GGA-PBEsol predicts that Ni3Co4Fe7 [P4/mmm, no. 123] has a lattice constant a of 2.854 Å and a lattice constant c of 18.90 Å.
PBE+D3(BJ) gives nevskite (BiSe) [P-3m1] a lattice constant a of 4.219 Å and a lattice constant c of 22.69 Å. In the lab, BiSe (P-3m1) shows a = 5.99 Å (298 K).
GGA-PBE predicts that ZnSeO4 [P2/c] has a lattice constant a of 4.685 Å, a lattice constant b of 5.625 Å, a lattice constant c of 4.851 Å, a density of 5.443 g/cm³, a mean distance to the nearest neighbour of 1.821 Å and a β of the conventional cell of 96.03 °.
GGA-PBEsol gives Mg on the Sc site (MgSc) (site 1 of 2) in ordered ScIn0.5Al0.5O3 [R3, no. 146] (sublattice concentration 1/8) a lattice constant a of 5.236 Å, a lattice constant c of 13.81 Å, a mean distance from the doped site to its 6 nearest neighbours of 2.117 Å and a change in volume per atom of -0.462 %.
GGA-PBE predicts that HfTaN2 [P-6m2] has a lattice constant a of 3.043 Å and a lattice constant c of 5.571 Å.
GGA-PBEsol gives Sb substituting for Se in chalcopyrite AgGaSe2 [I-42d] (25% Sb) a lattice constant a of 5.976 Å, a lattice constant c of 11.50 Å, a mean distance from the doped site to its 4 nearest neighbours of 2.635 Å and a change in volume per atom of 4.670 %.
GGA-PBEsol gives a (110) film of Co (about 9 Å thick) a lattice constant a of 2.447 Å, a lattice constant b of 3.460 Å, a mean distance to the nearest neighbour of 2.357 Å and a height between the outermost atoms of 7.122 Å.
GGA-PBEsol predicts that InGaPSb [Pm] has a lattice constant a of 6.018 Å, a lattice constant b of 4.205 Å and a lattice constant c of 8.477 Å.
GGA-PBEsol gives hexagonal Pd2Ge a lattice constant a of 6.670 Å, a lattice constant c of 3.444 Å, a density of 10.72 g/cm³, a mean distance to the nearest neighbour of 2.520 Å and a mean distance from Ge to its 9 nearest neighbours of 2.583 Å. As measured, Pd2Ge (P-62m) has a = 6.712, c = 3.408 Å (Fe2P type) and a density of 10.69 g/cm³ (Fe2P type, X-ray density).
r²SCAN predicts that Si substituting for Al (next to 3 As and 1 Sb) in Al3PAsSb [P3m1] (8.33% Si) has a lattice constant a of 4.084 Å, a lattice constant c of 9.972 Å, a mean distance from the doped site to its 4 nearest neighbours of 2.499 Å and a change in volume per atom of -0.442 %.
r2SCAN+D3(BJ) predicts that Ga2PbGeTe2 [C2/m, no. 12] has a lattice constant a of 23.89 Å, a lattice constant b of 4.228 Å, a lattice constant c of 7.335 Å, a density of 6.074 g/cm³, a mean distance to the nearest neighbour of 2.593 Å and a β of the conventional cell of 95.55 °.
r²SCAN gives F on the Cl site (FCl) in monoclinic KO3Cl [P21/m, no. 11] (sublattice concentration 1/8) a lattice constant a of 4.655 Å, a lattice constant b of 5.551 Å, a lattice constant c of 6.987 Å, a mean distance from the doped site to its 3 nearest neighbours of 2.038 Å and a change in volume per atom of 0.443 %.